Simulation summary

Within DFT (r2SCAN), interstitial O near the a-HfO$_2$/a-SiO$_2$ interface (3.4 Å into the amorphous HfO2 from interface 2, bonded to 2 O at charge +2, bonded to 4 Hf at charge -2) (remark: one site in one model; a metastable level in HSE06; the same calculation in HSE06 missed its lab check) is found to have a transition level above valence band of amorphous HfO2 (0/-1) of 1.70 eV.